[r2SCAN on r2SCAN+rVV10 geometries] bare (-111) surface of monoclinic ZrO2, I atom (in I3Ti; bonded to Ti, and to Zr of the surface) of reacted TiI4 (split into I3Ti (on O and Zr) and I (on Zr)), 0.75 nm⁻² coverage (remark: other products may be lower): Bader effective charge of iodine in the ground state = -0.53 e, final-state partial charge on I from Bader analysis, including the charge of the core hole = 0.08 e, Bader electrons gained by the adsorbate upon core-hole creation (overestimates the charge transfer) = 0.23
[r2SCAN on r2SCAN+rVV10 geometries] clean Si0.5Ge0.5(100)-p(2×2) with buckled dimers, I atom (bonded to Si) of intact adsorbed SiH2I2, 0.82 nm⁻² coverage (remark: one random arrangement of the alloy; at best metastable, as a reacted form is lower): Bader effective charge of iodine in the ground state = -0.54 e